Within r2SCAN, Y2Au3Al4Ge (P-4m2, No. 115) is found to have an avg. Im ε_inter for λ from 800 to 2500 nm of 34. Within r²SCAN+U, Zn3MnO4 (I-42m, No. 121) is found to have a ⟨V_Bader⟩(Zn) of 10.6 Å³, a ⟨V_Bader⟩(Mn) of 11.7 Å³ and a ⟨V_Bader⟩(O) of 13.5 Å³. Within r²SCAN+rVV10, bismuth triselenide (Bi2Se3) (C2/m, No. 12) is found to have a ⟨V_Bader⟩(Bi) of 24.6 Å³ and a ⟨V_Bader⟩(Se) of 33.2 Å³. 2-manganese tetraphosphide was studied in r2SCAN, where its electron eff. mass (18° off the (100) normal) equals 0.67 m_0, its effective electron mass at 15° to the b* axis equals 1.1 m_0 and its electron mass 16° off the c-axis equals 4.2 m_0.